Simulation summary

According to r2SCAN meta-GGA, La₅Ni₂Al₃ (space group Cmcm) has a density of electronic states at εF of 0.84 per eV per atom.
At the r2SCAN meta-GGA level, YAuGa (space group Pnma) shows a density of electronic states at εF of 0.39 per eV per atom.
At the r2SCAN meta-GGA level, ScPd₂ZnAl₂ (space group P3̄m1) shows a density of electronic states at εF of 0.42 per eV per atom.
According to r2SCAN meta-GGA, Sr₂AgGe (space group Fm3̄m) has a density of electronic states at εF of 0.60 per eV per atom.